Relaxed structures from a DFT study of the ligand transfer Cl* + Sn(acac)2 → acac* + SnCl(acac), which hands acac to a top Cu atom (originally bonded to 3 Cl) on CuCl(110)

They can include metastable forms and reference structures, such as a clean host or a free molecule. Learned potentials proposed many of the starting structures, and made any amorphous part.

A slab (C10Cl40Cu40H14O4Sn), relaxed in r2SCAN+rVV10 with the first 32 atoms held:
109
Lattice="13.0353 0 0 -4.3451 12.2898 0 0 0 27.5" pbc="T T F"
Cl 12.092 0.632 6
Cl 7.573 3.756 6.148
Cl -0.889 9.803 6.06
Cl 0.627 3.82 6.333
Cl 3.107 6.953 6.313
Cl 5.099 0.715 6.448
Cl 9.608 7.147 6.45
Cl 5.309 10.296 6.463
Cu 8.016 5.711 7.099
Cu 1.366 5.764 7.077
Cu 10.294 0.225 7.222
Cu 11.758 2.483 7.181
Cu 5.871 2.699 7.224
Cu 3.611 8.974 7.188
Cu -2.691 9.455 7.328
Cu -1.094 11.67 7.266
Cu 2.145 3.43 7.918
Cu 6.045 8.844 7.964
Cu 6.531 0.424 8.143
Cu -1.965 7.074 8.071
Cl 1.945 0.923 8.221
Cl 4.275 4.064 8.2
Cu 4.342 6.754 8.201
Cu 12.612 0.35 8.257
Cu 8.169 3.28 8.26
Cl 10.572 4.003 8.264
Cu -0.366 9.421 8.283
Cl 8.449 10.142 8.255
Cl 1.986 10.181 8.281
Cl 8.697 0.835 8.622
Cl 6.624 6.789 8.587
Cl 0.17 7.002 8.607
Cu 11.866 2.831 9.71
Cu 5.571 2.89 9.691
Cu 3.236 8.926 9.688
Cu -3.197 9.336 9.853
Cu -1.23 12.234 9.884
Cl 0.997 3.763 10.069
Cl 5.417 9.888 10.128
Cl 5.341 0.684 10.232
Cl 9.845 6.983 10.178
Cl 3.317 6.797 10.324
Cl 11.862 0.654 10.378
Cl 7.605 3.824 10.372
Cl -1.055 9.994 10.393
Cu 1.183 5.993 10.653
Cu 5.302 12.07 10.712
Cu 7.824 6.109 10.795
Cl 4.411 3.802 11.689
Cl 11.006 3.917 11.86
Cl 2.289 9.915 11.904
Cl 2.214 0.87 11.976
Cl 8.66 9.984 11.969
Cu 2.192 3.632 12.113
Cl -0.154 7.082 12.196
Cu 6.303 9.431 12.167
Cl 8.443 0.808 12.297
Cu 10.554 6.297 12.257
Cl 6.381 7.015 12.291
Cu 1.787 12.148 12.287
Cu 0.131 0.213 12.409
Cu 8.869 4.064 12.395
Cu 0.157 9.701 12.525
Cu -0.852 2.521 13.222
Cu 1.501 5.854 13.207
Cu 3.967 9.277 13.224
Cu 5.345 11.534 13.23
Cu 8.245 6.391 13.313
Cu 9.778 8.585 13.26
Cu -0.618 12.025 13.312
Cu 3.898 5.118 13.554
Cu 5.363 3.208 13.756
Cl 0.876 3.794 13.941
Cl 11.664 0.552 14.032
Cl 3.139 7.163 14.046
Cl 5.426 0.942 14.134
Cl 7.505 4.081 14.108
Cl -1.405 10.035 14.058
Cl 10.083 6.788 14.514
Cl 5.759 9.728 14.453
H 1.204 0.204 15.435
Sn 4.082 3.925 15.847
O 2.977 2.073 16.022
H 7.138 7.254 15.979
C 1.384 0.429 16.491
C 1.872 1.837 16.601
O 5.096 5.678 16.662
H -2.176 12.04 16.828
H 0.466 0.254 17.048
O 2.532 4.697 16.989
C 7.005 6.988 17.033
C 6.289 5.676 17.099
C 1.11 2.8 17.283
H 0.157 5.811 17.327
O 5.176 2.963 17.352
C 1.448 4.141 17.41
H 7.978 6.966 17.52
H 6.377 7.766 17.471
C 6.94 4.544 17.62
H 7.282 1.393 17.676
H 0.166 2.484 17.702
C 6.357 3.291 17.755
H 7.955 4.664 17.97
C 0.507 5.094 18.074
C 7.104 2.177 18.416
H -0.349 4.59 18.516
H 8.053 2.504 18.835
H 1.042 5.665 18.835
H 6.482 1.738 19.199

A slab (C10Cl40Cu40H14O4Sn), relaxed in r2SCAN+rVV10 with the first 32 atoms held:
109
Lattice="13.0353 0 0 -4.3451 12.2898 0 0 0 27.5" pbc="T T F"
Cl 12.092 0.632 6
Cl 7.573 3.756 6.148
Cl -0.889 9.803 6.06
Cl 0.627 3.82 6.333
Cl 3.107 6.953 6.313
Cl 5.099 0.715 6.448
Cl 9.608 7.147 6.45
Cl 5.309 10.296 6.463
Cu 8.016 5.711 7.099
Cu 1.366 5.764 7.077
Cu 10.294 0.225 7.222
Cu 11.758 2.483 7.181
Cu 5.871 2.699 7.224
Cu 3.611 8.974 7.188
Cu -2.691 9.455 7.328
Cu -1.094 11.67 7.266
Cu 2.145 3.43 7.918
Cu 6.045 8.844 7.964
Cu 6.531 0.424 8.143
Cu -1.965 7.074 8.071
Cl 1.945 0.923 8.221
Cl 4.275 4.064 8.2
Cu 4.342 6.754 8.201
Cu 12.612 0.35 8.257
Cu 8.169 3.28 8.26
Cl 10.572 4.003 8.264
Cu -0.366 9.421 8.283
Cl 8.449 10.142 8.255
Cl 1.986 10.181 8.281
Cl 8.697 0.835 8.622
Cl 6.624 6.789 8.587
Cl 0.17 7.002 8.607
Cu 11.885 2.834 9.705
Cu 5.57 2.899 9.692
Cu 3.238 8.933 9.689
Cu -3.21 9.313 9.85
Cu -1.228 12.219 9.874
Cl 1.019 3.757 10.074
Cl 5.417 9.884 10.143
Cl 5.336 0.694 10.224
Cl 9.837 6.969 10.182
Cl 3.315 6.805 10.324
Cl 11.858 0.649 10.376
Cl 7.603 3.836 10.365
Cl -1.069 9.983 10.39
Cu 1.186 5.983 10.66
Cu 5.29 12.073 10.709
Cu 7.823 6.118 10.842
Cl 4.418 3.811 11.7
Cl 11.051 3.908 11.844
Cl 2.251 9.966 11.895
Cl 2.212 0.854 11.957
Cl 8.652 9.961 11.979
Cu 2.213 3.611 12.138
Cl -0.157 7.073 12.197
Cu 6.295 9.419 12.184
Cl 8.437 0.823 12.296
Cu 8.91 4 12.35
Cu 10.527 6.273 12.263
Cl 6.378 6.993 12.346
Cu 1.783 12.205 12.298
Cu 0.132 0.195 12.399
Cu 0.124 9.613 12.517
Cu -0.825 2.504 13.218
Cu 1.485 5.809 13.22
Cu 3.944 9.362 13.198
Cu 5.381 11.571 13.225
Cu 9.736 8.541 13.264
Cu -0.625 11.964 13.269
Cu 8.224 6.276 13.372
Cu 3.941 5.206 13.514
Cu 5.375 3.286 13.775
Cl 11.688 0.536 14.041
Cl 0.901 3.761 13.957
Cl 3.083 7.226 13.98
Cl 5.334 0.999 14.113
Cl 7.591 3.993 14.096
Cl -1.406 10.014 14.075
Cl 10.09 6.767 14.515
Cl 5.718 9.743 14.459
H 1.739 0.734 15.361
Sn 4.434 4.324 15.904
H 7.548 7.775 16.026
C 1.823 0.841 16.449
O 2.835 2.954 16.383
O 5.969 5.743 16.473
C 2.979 1.743 16.743
H 0.895 1.31 16.781
C 5.82 6.925 16.914
H 1.467 7.575 16.905
H -2.413 12.143 16.891
O 3.2 5.566 17.028
C 7.076 7.733 17.011
C 3.382 6.804 17.339
C 4.593 7.484 17.305
C 4.131 1.241 17.37
O 5.426 3.246 17.399
H 6.9 8.744 17.372
H 4.142 0.195 17.64
H 4.591 8.519 17.613
C 5.25 2 17.688
H 7.776 7.217 17.672
H 7.273 1.392 17.777
C 2.135 7.508 17.768
H 2.334 8.508 18.146
C 6.394 1.384 18.427
H 1.621 6.915 18.525
H 6.183 0.364 18.74
H 6.637 1.997 19.296

A slab (C10Cl40Cu40H14O4Sn), relaxed in r2SCAN+rVV10 with the first 32 atoms held:
109
Lattice="13.0353 0 0 -4.3451 12.2898 0 0 0 27.5" pbc="T T F"
Cl 12.092 0.632 6
Cl 7.573 3.756 6.148
Cl -0.889 9.803 6.06
Cl 0.627 3.82 6.333
Cl 3.107 6.953 6.313
Cl 5.099 0.715 6.448
Cl 9.608 7.147 6.45
Cl 5.309 10.296 6.463
Cu 8.016 5.711 7.099
Cu 1.366 5.764 7.077
Cu 10.294 0.225 7.222
Cu 11.758 2.483 7.181
Cu 5.871 2.699 7.224
Cu 3.611 8.974 7.188
Cu -2.691 9.455 7.328
Cu -1.094 11.67 7.266
Cu 2.145 3.43 7.918
Cu 6.045 8.844 7.964
Cu 6.531 0.424 8.143
Cu -1.965 7.074 8.071
Cl 1.945 0.923 8.221
Cl 4.275 4.064 8.2
Cu 4.342 6.754 8.201
Cu 12.612 0.35 8.257
Cu 8.169 3.28 8.26
Cl 10.572 4.003 8.264
Cu -0.366 9.421 8.283
Cl 8.449 10.142 8.255
Cl 1.986 10.181 8.281
Cl 8.697 0.835 8.622
Cl 6.624 6.789 8.587
Cl 0.17 7.002 8.607
Cu 11.828 2.81 9.719
Cu 5.584 2.873 9.684
Cu 3.267 8.963 9.699
Cu -3.183 9.342 9.845
Cu -1.241 12.156 9.855
Cl 0.96 3.793 10.016
Cl 5.407 9.92 10.124
Cl 5.327 0.677 10.227
Cl 9.869 6.976 10.201
Cl 3.287 6.813 10.314
Cl 11.83 0.642 10.373
Cl 7.603 3.83 10.365
Cl -1.035 9.941 10.409
Cu 1.137 5.996 10.73
Cu 5.247 12.113 10.732
Cu 7.857 6.107 10.808
Cl 4.396 3.722 11.724
Cl 2.164 0.828 11.888
Cl 11.039 3.902 11.898
Cl 2.278 9.995 11.903
Cu 2.126 3.688 11.99
Cl 8.644 9.964 11.952
Cu 6.286 9.487 12.16
Cl 8.389 0.844 12.325
Cu 10.534 6.281 12.297
Cl -0.142 7.05 12.306
Cl 6.352 7.013 12.257
Cu 0.103 0.201 12.421
Cu 8.9 4.007 12.395
Cu 1.709 12.214 12.383
Cu 0.188 9.759 12.595
Cu 4.044 5.635 12.775
Cu -0.746 2.537 13.247
Cu 3.963 9.393 13.226
Cu 5.364 11.615 13.241
Cu 1.565 5.819 13.278
Cu 8.198 6.308 13.338
Cu 9.713 8.552 13.262
Cu -0.7 12.041 13.306
Cu 5.121 3.477 13.904
Cl 11.667 0.582 14.05
Cl 1.034 3.7 13.963
Cl 7.437 4.09 14.023
Cl 3.201 7.25 14.01
Cl -1.448 10.035 14.043
Cl 5.236 1.087 14.129
Cl 5.794 9.772 14.426
Cl 10.028 6.791 14.547
H -0.172 5.801 15.786
Sn 4.277 4.265 16.085
O 2.384 5.276 16.396
H 8.562 2.857 16.62
C 0.142 5.783 16.835
H 5.581 8.461 16.882
C 1.322 4.869 16.963
O 4.814 6.031 17.096
H 0.44 6.801 17.092
O 6.052 3.53 17.155
C 7.107 4.215 17.324
C 6.017 6.431 17.328
O 3.445 2.894 17.442
H -0.7 5.47 17.449
C 7.146 5.621 17.357
C 8.368 3.432 17.528
H 8.102 6.098 17.521
C 6.127 7.891 17.634
C 1.199 3.657 17.655
H 9.225 4.066 17.745
H 7.161 8.226 17.681
H 2.194 0.636 17.943
C 2.236 2.751 17.851
H 0.232 3.409 18.069
H 8.219 2.715 18.338
C 1.994 1.481 18.605
H 5.644 8.084 18.595
H 0.977 1.412 18.984
H 2.705 1.412 19.43

A slab (C5Cl39Cu40H7O2), relaxed in r2SCAN+rVV10 with the first 32 atoms held:
93
Lattice="13.0353 0 0 -4.3451 12.2898 0 0 0 27.5" pbc="T T F"
Cl 12.092 0.632 6
Cl 7.573 3.756 6.148
Cl -0.889 9.803 6.06
Cl 0.627 3.82 6.333
Cl 3.107 6.953 6.313
Cl 5.099 0.715 6.448
Cl 9.608 7.147 6.45
Cl 5.309 10.296 6.463
Cu 8.016 5.711 7.099
Cu 1.366 5.764 7.077
Cu 10.294 0.225 7.222
Cu 11.758 2.483 7.181
Cu 5.871 2.699 7.224
Cu 3.611 8.974 7.188
Cu -2.691 9.455 7.328
Cu -1.094 11.67 7.266
Cu 2.145 3.43 7.918
Cu 6.045 8.844 7.964
Cu 6.531 0.424 8.143
Cu -1.965 7.074 8.071
Cl 1.945 0.923 8.221
Cl 4.275 4.064 8.2
Cu 4.342 6.754 8.201
Cu 12.612 0.35 8.257
Cu 8.169 3.28 8.26
Cl 10.572 4.003 8.264
Cu -0.366 9.421 8.283
Cl 8.449 10.142 8.255
Cl 1.986 10.181 8.281
Cl 8.697 0.835 8.622
Cl 6.624 6.789 8.587
Cl 0.17 7.002 8.607
Cu 11.797 2.79 9.71
Cu 3.299 9.001 9.694
Cu 5.474 2.896 9.75
Cu -1.189 12.12 9.804
Cu -3.197 9.333 9.853
Cl 0.956 3.734 10.012
Cl 5.433 9.926 10.119
Cl 5.334 0.678 10.245
Cl 9.861 6.962 10.189
Cl 3.327 6.848 10.337
Cl 11.822 0.627 10.361
Cl 7.563 3.81 10.376
Cl -1.035 9.914 10.418
Cu 5.232 12.108 10.734
Cu 1.327 5.849 10.846
Cu 7.854 6.083 10.829
Cl 4.216 3.752 11.708
Cl 2.167 0.793 11.873
Cl 11.036 3.844 11.901
Cl 2.312 9.995 11.859
Cl 8.64 9.987 11.949
Cu 1.942 3.254 12.048
Cu 6.294 9.442 12.165
Cl 8.379 0.822 12.338
Cu 10.489 6.249 12.266
Cl -0.103 6.909 12.34
Cl 6.369 7.022 12.264
Cu 0.08 0.259 12.406
Cu 8.871 4.011 12.37
Cu 1.746 12.227 12.406
Cu 0.252 9.938 12.58
Cu 3.36 5.663 12.658
Cu -0.528 2.692 13.194
Cu 0.847 5.16 13.206
Cu 9.669 8.534 13.226
Cu 3.967 9.204 13.156
Cu 5.358 11.572 13.235
Cu 8.18 6.306 13.36
Cu -0.679 12.12 13.356
O 3.154 7.344 13.712
Cu 5.407 3.344 13.765
Cl 11.635 0.693 13.972
Cl -1.418 10.07 13.987
Cl 7.551 4.086 14.128
Cl 5.275 1.114 14.174
Cl 1.286 3.37 14.343
O 4.303 4.887 14.436
Cl 5.716 9.738 14.425
Cl 10.067 6.803 14.5
H 1.09 8.596 14.829
C 2.794 7.323 14.963
H 2.577 9.43 15.266
C 2.004 8.509 15.428
C 3.856 5.155 15.594
C 3.094 6.31 15.864
H 3.768 3.197 16.398
H 1.736 8.449 16.481
C 4.16 4.178 16.684
H 5.245 4.069 16.77
H 2.726 6.43 16.873
H 3.746 4.471 17.646

A slab (C10Cl40Cu40H14O4Sn), relaxed in r2SCAN+rVV10 with the first 32 atoms held:
109
Lattice="13.0353 0 0 -4.3451 12.2898 0 0 0 27.5" pbc="T T F"
Cl 12.092 0.632 6
Cl 7.573 3.756 6.148
Cl -0.889 9.803 6.06
Cl 0.627 3.82 6.333
Cl 3.107 6.953 6.313
Cl 5.099 0.715 6.448
Cl 9.608 7.147 6.45
Cl 5.309 10.296 6.463
Cu 8.016 5.711 7.099
Cu 1.366 5.764 7.077
Cu 10.294 0.225 7.222
Cu 11.758 2.483 7.181
Cu 5.871 2.699 7.224
Cu 3.611 8.974 7.188
Cu -2.691 9.455 7.328
Cu -1.094 11.67 7.266
Cu 2.145 3.43 7.918
Cu 6.045 8.844 7.964
Cu 6.531 0.424 8.143
Cu -1.965 7.074 8.071
Cl 1.945 0.923 8.221
Cl 4.275 4.064 8.2
Cu 4.342 6.754 8.201
Cu 12.612 0.35 8.257
Cu 8.169 3.28 8.26
Cl 10.572 4.003 8.264
Cu -0.366 9.421 8.283
Cl 8.449 10.142 8.255
Cl 1.986 10.181 8.281
Cl 8.697 0.835 8.622
Cl 6.624 6.789 8.587
Cl 0.17 7.002 8.607
Cu 11.867 2.833 9.71
Cu 5.575 2.89 9.69
Cu 3.237 8.926 9.687
Cu -3.198 9.334 9.853
Cu -1.23 12.237 9.886
Cl 0.997 3.763 10.068
Cl 5.417 9.888 10.129
Cl 5.342 0.684 10.232
Cl 9.844 6.983 10.179
Cl 3.318 6.797 10.324
Cl 11.861 0.655 10.378
Cl 7.607 3.826 10.372
Cl -1.057 9.996 10.391
Cu 1.184 5.993 10.653
Cu 5.301 12.069 10.715
Cu 7.824 6.112 10.798
Cl 4.412 3.799 11.686
Cl 11.008 3.919 11.859
Cl 2.289 9.916 11.902
Cl 2.212 0.875 11.976
Cl 8.659 9.985 11.971
Cu 2.193 3.628 12.113
Cl -0.153 7.088 12.194
Cu 6.3 9.433 12.17
Cl 8.442 0.81 12.297
Cu 10.558 6.3 12.258
Cl 6.382 7.015 12.296
Cu 1.786 12.147 12.289
Cu 0.129 0.215 12.411
Cu 8.873 4.065 12.396
Cu 0.159 9.703 12.527
Cu -0.849 2.523 13.222
Cu 1.499 5.854 13.203
Cu 3.966 9.278 13.224
Cu 5.346 11.538 13.233
Cu 8.249 6.392 13.314
Cu 9.775 8.585 13.261
Cu -0.619 12.028 13.311
Cu 3.903 5.125 13.537
Cu 5.369 3.214 13.754
Cl 0.876 3.796 13.94
Cl 11.663 0.556 14.034
Cl 3.137 7.166 14.041
Cl 5.425 0.947 14.131
Cl 7.509 4.083 14.111
Cl -1.408 10.039 14.055
Cl 10.087 6.789 14.516
Cl 5.757 9.73 14.455
H 1.198 0.226 15.445
Sn 4.088 3.942 15.837
O 2.984 2.092 16.018
H 7.173 7.271 15.984
C 1.393 0.448 16.499
C 1.882 1.857 16.604
O 5.101 5.703 16.636
H -2.162 12.058 16.822
O 2.535 4.722 16.97
C 6.996 7.024 17.036
H 0.483 0.272 17.068
C 6.285 5.708 17.093
C 1.121 2.822 17.283
H 0.163 5.836 17.294
O 5.177 2.993 17.354
C 1.453 4.166 17.396
H 6.347 7.807 17.432
C 6.935 4.581 17.625
H 7.948 7.016 17.562
H 7.297 1.435 17.682
H 0.179 2.506 17.708
C 6.356 3.325 17.76
H 7.947 4.706 17.984
C 0.506 5.122 18.048
C 7.104 2.214 18.424
H -0.354 4.62 18.485
H 1.034 5.696 18.811
H 8.046 2.546 18.854
H 6.477 1.768 19.197

A slab (C10Cl40Cu40H14O4Sn), relaxed in r2SCAN+rVV10 with the first 32 atoms held:
109
Lattice="13.0353 0 0 -4.3451 12.2898 0 0 0 27.5" pbc="T T F"
Cl 12.092 0.632 6
Cl 7.573 3.756 6.148
Cl -0.889 9.803 6.06
Cl 0.627 3.82 6.333
Cl 3.107 6.953 6.313
Cl 5.099 0.715 6.448
Cl 9.608 7.147 6.45
Cl 5.309 10.296 6.463
Cu 8.016 5.711 7.099
Cu 1.366 5.764 7.077
Cu 10.294 0.225 7.222
Cu 11.758 2.483 7.181
Cu 5.871 2.699 7.224
Cu 3.611 8.974 7.188
Cu -2.691 9.455 7.328
Cu -1.094 11.67 7.266
Cu 2.145 3.43 7.918
Cu 6.045 8.844 7.964
Cu 6.531 0.424 8.143
Cu -1.965 7.074 8.071
Cl 1.945 0.923 8.221
Cl 4.275 4.064 8.2
Cu 4.342 6.754 8.201
Cu 12.612 0.35 8.257
Cu 8.169 3.28 8.26
Cl 10.572 4.003 8.264
Cu -0.366 9.421 8.283
Cl 8.449 10.142 8.255
Cl 1.986 10.181 8.281
Cl 8.697 0.835 8.622
Cl 6.624 6.789 8.587
Cl 0.17 7.002 8.607
Cu 11.875 2.829 9.705
Cu 5.565 2.889 9.688
Cu 3.236 8.933 9.688
Cu -3.214 9.316 9.855
Cu -1.231 12.215 9.874
Cl 1.016 3.758 10.071
Cl 5.42 9.879 10.145
Cl 5.336 0.689 10.225
Cl 9.838 6.97 10.184
Cl 3.315 6.806 10.325
Cl 11.858 0.646 10.376
Cl 7.601 3.839 10.363
Cl -1.07 9.979 10.39
Cu 1.19 5.98 10.667
Cu 5.293 12.07 10.708
Cu 7.827 6.122 10.853
Cl 4.416 3.805 11.688
Cl 11.066 3.907 11.847
Cl 2.211 0.858 11.949
Cl 2.254 9.974 11.888
Cl 8.65 9.958 11.985
Cu 2.208 3.628 12.13
Cl -0.153 7.076 12.203
Cu 6.297 9.417 12.188
Cl 8.433 0.823 12.29
Cu 8.92 3.996 12.33
Cu 10.528 6.269 12.262
Cu 1.773 12.208 12.311
Cu 0.136 0.203 12.409
Cl 6.379 6.988 12.359
Cu 0.136 9.625 12.526
Cu -0.808 2.511 13.231
Cu 1.49 5.817 13.227
Cu 3.944 9.374 13.197
Cu 5.38 11.575 13.222
Cu 9.725 8.528 13.265
Cu -0.629 11.97 13.266
Cu 8.222 6.257 13.387
Cu 3.957 5.232 13.474
Cu 5.384 3.3 13.761
Cl 11.69 0.543 14.043
Cl 0.919 3.764 13.969
Cl 3.088 7.241 13.977
Cl 5.32 1.017 14.116
Cl 7.615 3.969 14.087
Cl -1.408 10.016 14.068
Cl 10.096 6.758 14.515
Cl 5.714 9.755 14.462
H 1.917 0.689 15.448
Sn 4.492 4.397 15.877
H 7.59 7.914 15.999
O 2.919 3.005 16.398
O 6.022 5.852 16.372
C 1.958 0.871 16.528
H 1.012 1.344 16.795
C 3.091 1.811 16.795
C 5.879 7.011 16.873
H 1.534 7.648 16.916
O 3.264 5.638 16.999
C 7.136 7.816 16.988
H -2.278 12.207 17.039
C 3.447 6.87 17.332
C 4.659 7.55 17.308
C 4.255 1.354 17.437
O 5.509 3.385 17.398
H 6.964 8.806 17.405
H 7.848 7.268 17.608
H 4.289 0.318 17.741
C 5.359 2.146 17.727
H 4.66 8.574 17.652
H 7.396 1.588 17.831
C 2.202 7.565 17.778
H 2.402 8.557 18.175
C 6.518 1.579 18.482
H 1.688 6.956 18.523
H 6.332 0.565 18.828
H 6.747 2.227 19.33

A slab (C10Cl40Cu40H14O4Sn), relaxed in r2SCAN+rVV10 with the first 32 atoms held:
109
Lattice="13.0353 0 0 -4.3451 12.2898 0 0 0 27.5" pbc="T T F"
Cl 12.092 0.632 6
Cl 7.573 3.756 6.148
Cl -0.889 9.803 6.06
Cl 0.627 3.82 6.333
Cl 3.107 6.953 6.313
Cl 5.099 0.715 6.448
Cl 9.608 7.147 6.45
Cl 5.309 10.296 6.463
Cu 8.016 5.711 7.099
Cu 1.366 5.764 7.077
Cu 10.294 0.225 7.222
Cu 11.758 2.483 7.181
Cu 5.871 2.699 7.224
Cu 3.611 8.974 7.188
Cu -2.691 9.455 7.328
Cu -1.094 11.67 7.266
Cu 2.145 3.43 7.918
Cu 6.045 8.844 7.964
Cu 6.531 0.424 8.143
Cu -1.965 7.074 8.071
Cl 1.945 0.923 8.221
Cl 4.275 4.064 8.2
Cu 4.342 6.754 8.201
Cu 12.612 0.35 8.257
Cu 8.169 3.28 8.26
Cl 10.572 4.003 8.264
Cu -0.366 9.421 8.283
Cl 8.449 10.142 8.255
Cl 1.986 10.181 8.281
Cl 8.697 0.835 8.622
Cl 6.624 6.789 8.587
Cl 0.17 7.002 8.607
Cu 11.869 2.833 9.71
Cu 5.573 2.888 9.69
Cu 3.238 8.927 9.687
Cu -3.2 9.335 9.854
Cu -1.232 12.231 9.884
Cl 0.999 3.765 10.067
Cl 5.416 9.889 10.129
Cl 5.34 0.682 10.231
Cl 9.843 6.983 10.179
Cl 3.319 6.798 10.325
Cl 11.858 0.654 10.377
Cl 7.607 3.827 10.371
Cl -1.058 9.992 10.393
Cu 1.184 5.994 10.653
Cu 5.295 12.071 10.713
Cu 7.823 6.112 10.8
Cl 4.419 3.798 11.686
Cl 11.014 3.919 11.857
Cl 2.284 9.919 11.901
Cl 2.206 0.87 11.972
Cl 8.657 9.983 11.973
Cu 2.2 3.628 12.107
Cl -0.153 7.086 12.197
Cu 6.296 9.434 12.17
Cl 8.436 0.812 12.295
Cu 10.559 6.299 12.257
Cl 6.384 7.015 12.3
Cu 1.777 12.149 12.294
Cu 0.123 0.21 12.407
Cu 8.878 4.059 12.389
Cu 0.155 9.703 12.532
Cu -0.847 2.52 13.221
Cu 1.502 5.849 13.203
Cu 3.96 9.283 13.224
Cu 5.343 11.543 13.23
Cu 8.251 6.383 13.317
Cu 9.773 8.582 13.262
Cu -0.626 12.028 13.309
Cu 3.913 5.138 13.527
Cu 5.365 3.22 13.758
Cl 0.885 3.789 13.935
Cl 11.661 0.556 14.035
Cl 3.133 7.17 14.042
Cl 5.413 0.953 14.134
Cl 7.518 4.078 14.106
Cl -1.411 10.04 14.06
Cl 10.092 6.787 14.516
Cl 5.75 9.734 14.453
H 1.195 0.305 15.472
Sn 4.121 3.982 15.847
H 7.181 7.342 15.954
O 3.012 2.141 16.074
C 1.383 0.528 16.526
C 1.889 1.931 16.627
O 5.141 5.755 16.607
H -2.186 12.128 16.861
O 2.566 4.795 16.954
C 7.028 7.086 17.008
H 0.464 0.368 17.086
C 6.323 5.767 17.069
H 0.184 5.928 17.158
C 1.12 2.918 17.265
O 5.214 3.057 17.376
C 1.464 4.261 17.357
H 6.384 7.863 17.424
H 7.99 7.077 17.514
C 6.975 4.647 17.613
H 7.304 1.486 17.721
H 0.161 2.623 17.666
C 6.396 3.394 17.769
C 0.505 5.244 17.949
H 7.988 4.777 17.966
C 7.148 2.292 18.443
H -0.367 4.762 18.383
H 1.016 5.848 18.701
H 8.108 2.622 18.832
H 6.541 1.881 19.251

A slab (C5Cl39Cu40H7O2), relaxed in r2SCAN+rVV10 with the first 32 atoms held:
93
Lattice="13.0353 0 0 -4.3451 12.2898 0 0 0 27.5" pbc="T T F"
Cl 12.092 0.632 6
Cl 7.573 3.756 6.148
Cl -0.889 9.803 6.06
Cl 0.627 3.82 6.333
Cl 3.107 6.953 6.313
Cl 5.099 0.715 6.448
Cl 9.608 7.147 6.45
Cl 5.309 10.296 6.463
Cu 8.016 5.711 7.099
Cu 1.366 5.764 7.077
Cu 10.294 0.225 7.222
Cu 11.758 2.483 7.181
Cu 5.871 2.699 7.224
Cu 3.611 8.974 7.188
Cu -2.691 9.455 7.328
Cu -1.094 11.67 7.266
Cu 2.145 3.43 7.918
Cu 6.045 8.844 7.964
Cu 6.531 0.424 8.143
Cu -1.965 7.074 8.071
Cl 1.945 0.923 8.221
Cl 4.275 4.064 8.2
Cu 4.342 6.754 8.201
Cu 12.612 0.35 8.257
Cu 8.169 3.28 8.26
Cl 10.572 4.003 8.264
Cu -0.366 9.421 8.283
Cl 8.449 10.142 8.255
Cl 1.986 10.181 8.281
Cl 8.697 0.835 8.622
Cl 6.624 6.789 8.587
Cl 0.17 7.002 8.607
Cu 11.802 2.792 9.747
Cu 3.204 8.92 9.702
Cu 5.533 3.095 9.805
Cu -1.21 12.131 9.794
Cu -3.262 9.254 9.852
Cl 0.992 3.687 10.055
Cl 9.834 6.932 10.146
Cl 5.403 9.854 10.149
Cl 5.281 0.773 10.167
Cl 3.347 6.788 10.324
Cl 11.823 0.59 10.374
Cl 7.647 3.802 10.44
Cl -1.086 9.931 10.398
Cu 1.273 5.894 10.629
Cu 5.188 12.021 10.695
Cu 7.935 6.045 11.039
Cu 2.473 11.992 11.371
Cl 2.167 0.84 11.83
Cl 10.91 3.809 11.816
Cl 4.498 3.631 11.946
Cu 2.27 3.775 12.025
Cl 2.1 9.857 11.951
Cl 8.659 9.859 12.01
Cl -0.203 6.9 12.109
Cu 10.355 6.096 12.238
Cu 6.237 9.362 12.202
Cl 8.471 0.843 12.326
Cl 6.32 6.965 12.266
Cu 0.12 0.198 12.435
Cu -0.146 9.194 12.457
Cu 8.599 4.094 12.577
Cu -1.756 11.481 13.089
Cu 12.132 2.536 13.232
Cu 3.991 5.393 13.202
Cu 1.487 5.804 13.232
Cu 3.86 9.324 13.217
Cu 5.368 11.53 13.239
Cu 9.8 8.466 13.27
Cu 8.139 6.472 13.56
Cl 0.915 3.702 13.892
Cl 11.664 0.526 14.032
Cl 3.028 7.219 14.056
Cl -1.26 9.835 14.312
Cl 10.258 6.672 14.445
Cl 5.67 9.692 14.441
Cl 8.692 3.311 14.642
Cu 6.883 4.398 14.571
O 5.046 4.75 14.939
O 7.181 6.495 15.334
H 2.581 4.964 15.957
C 4.681 5.233 16.092
C 6.56 6.835 16.381
H 3.44 3.591 16.622
C 3.399 4.682 16.626
H 7.529 8.719 16.581
C 5.367 6.212 16.799
C 7.173 7.914 17.224
H 3.176 5.043 17.627
H 4.937 6.534 17.738
H 8.048 7.499 17.734
H 6.485 8.309 17.969
